Calculated properties

* reactant complex of the gas-phase reaction Mo(N(CH3)2)4 + cyclo[OSiH2OSiH2] → Mo(OSiH2OSiH2N(CH3)2)(N(CH3)2)3, singlet; second reactant: a molecular model of a siloxane ring of two Si; surface modeled: silica: ωB97X-V length of the additional Mo-Si bond between the two reactants 2.82 angstrom, Mo–Si Mayer BO (additional inter-reactant bond) 0.26, length of the additional Mo-H bond between the two reactants 1.91 angstrom, Mo–H Mayer BO (additional inter-reactant bond) 0.30, sum of Hirshfeld atomic charges Σq over the fragment from reactant 1 0.30 e
* gas-phase silylation MoHCp(CO)3 + SiH4 → MoH(SiH3)(CO)3 + CpH: ωB97X-D3(BJ) (remark: a species has a lower, rearranged form; an atom bridges the metal and another atom in the product) newly formed Mo–Si bond distance in product 1 2.28 angstrom, MBO(Mo–Si) for the new bond in the first product 0.95, q_Hirshfeld(Mo) in product 1 0.21 e